{"compound": "Ru1 W3", "space_group": "No. 223", "method": "TPSS", "remark": "doubtful: it includes the strain energy of another functional's geometry", "formation energy [eV/atom]": 0.09}